GeOS (space group I212121, no. 24) by HSE06 -> computed band gap 3.59 eV
Li2PbSe3 (space group Cmc21, no. 36) by HSE06 -> computed band gap 1.58 eV
KLi2Ba3Ag2Po2Te6 (space group Cmm2, no. 35) by r2SCAN+rVV10 -> computed band gap 0.00 eV
ordered CdTe0.25Se0.75 (space group Pmm2, no. 25) by HSE06 -> computed band gap 1.28 eV
NiAs-type BeTe (space group P63/mmc) by HSE06 -> computed band gap 0.00 eV [experimental value: BeTe (F-43m): band gap = 2.8 eV (indirect)]
HgCd2ZnSb4 (space group P21, no. 4) by HSE06 -> computed band gap 0.30 eV
CaMn2Si2 (space group I4/mmm, no. 139) by r²SCAN -> computed band gap 0.00 eV
SrCdInSbO6 (space group R3, no. 146) by HSE06 -> computed band gap 3.31 eV
chalcopyrite BeSiN2 (space group I-42d) by r2SCAN+rVV10 -> computed band gap 4.16 eV
VWSe2S2 (space group P-6m2, no. 187) by HSE06 -> computed band gap 0.72 eV
PbSn3O8 (space group R-3) by G0W0 with spin-orbit coupling -> computed band gap 1.72 eV
Pb7Ti4Sn3O21 (space group R3, no. 146) by DD-r2SCANH with spin-orbit coupling -> computed band gap 3.96 eV
CuCo2AuO4 (space group P-6m2, no. 187) by r2SCAN+U -> computed band gap 0.88 eV
Sn3TeSe2 (space group Pnma, no. 62) by HSE06 -> computed band gap 0.79 eV
InSbS3 (space group R3m, no. 160) by HSE06 -> computed band gap 1.31 eV
Sr4Ni3O9 (space group P321, no. 150) by r2SCAN+U -> computed band gap 1.64 eV
In6Ga (space group P21/c, no. 14) by r²SCAN -> computed band gap 0.00 eV
CaDyTiNbO4N2 (space group P21) by HSE06 (remark: 4f levels left out) -> computed band gap 2.91 eV
AlGeSe3 (space group R-3) by HSE06 -> computed band gap 2.13 eV
SiB2O5 (space group P3121, no. 152) by r²SCAN -> computed band gap 7.40 eV
Pb2HfSe4 (space group Pbam, no. 55) by HSE06 -> computed band gap 1.51 eV
Al4CON2 (space group I-42m, no. 121) by GW (G0W0@r2SCAN) -> computed band gap 3.70 eV
AlF3 (aluminium trifluoride) (space group P6322, no. 182) by DD-r2SCANH -> computed band gap 14.76 eV [experimental value: AlF3 (R-3c): band gap = 11.0 eV (approximate value)]
LaCo4Sn3Sb9 (space group R3, no. 146) by HSE06 -> computed band gap 0.42 eV
TlGeS (space group P-3m1) by HSE06 -> computed band gap 0.66 eV
ordered BeSe0.5S0.5 (space group R3m, no. 160) by HSE06 -> computed band gap 3.44 eV
CaMg(O2)2 (space group R-3, no. 148) by HSE06 -> computed band gap 5.50 eV
V2C (vanadium hemicarbide) (space group P42/mnm, no. 136) by r²SCAN -> computed band gap 0.00 eV [experimental value: VC0.5 (alloy, orthorhombic, Pbcn): band gap = 0 eV (a metal, no gap)]
Li4CuAgSb2 (space group P-4m2) by HSE06 -> computed band gap 0.85 eV
Ca2FeOsO6 (space group P21/c, no. 14) by r2SCANh -> computed band gap 2.23 eV
Li13I17 (space group Fmm2, no. 42) by HSE06 -> computed band gap 2.58 eV
spinel zinc aluminum sulfide by r2SCAN+rVV10 -> computed band gap 2.89 eV [experimental value: band gap = 3.42 eV (spinel)]